Simulation summary

Ar interface diffusion at the Ru(0001) ∥ TiN(111) CSL interface (Ti termination), near-coincidence 16:13 cell, rotated through 13.9°, TiN layer under 0.3% and 0.3% in-plane strain / DFT (r2SCAN) (remark: this method missed its lab check; an idealized interface) / energy of the substitutional Ar above the most stable state of Ar there 0.18 eV / energy of the pair of substitutional Ar and a vacancy on Ru sites above the most stable state of Ar there 0.00 eV